Simulation summary

monoclinic KLuW | r2SCAN meta-GGA | average QTAIM charge of K 0.88 e | average QTAIM charge of Lu 2.30 e | average QTAIM charge of W 3.09 e | average QTAIM charge of O -1.17 e
C15 YbNi$_{2}$ | r2SCAN meta-GGA | average QTAIM charge of Yb 1.24 e | average QTAIM charge of Ni -0.62 e